With PET-OMAD-S (machine-learned potential), we obtain for GeTaP2Cl in Ima2 a wavenumber of the lowest-lying optical phonon at the Brillouin zone centre (negative if imaginary) of -150.3 cm-1.
Calculations on monoclinic hafnium trisulphide in P2$_{1}$/m with HSE06 yield a calculated electronic band gap of 1.9 eV. Experimentally, it has an optical gap of 2.8 eV (ZrSe3 type, optical absorption).